Computed values

## SnIn6Ca in Immm
r²SCAN results
calculated E_gap: 0.0 eV

## Ba3CoC3N3 in P6_3/m
r²SCAN results
enthalpy of formation: -0.7 eV atom⁻¹

## Ti3O4 in I4/mmm, compare: mixture
PBE against the same mixture results
PBE decomposition energy E_d (compound minus competing-phase mixture): 28 meV/atom

## silver tellurite in P2_1/c
r2SCAN+rVV10 results
magnetic moment: 0.0 μB/atom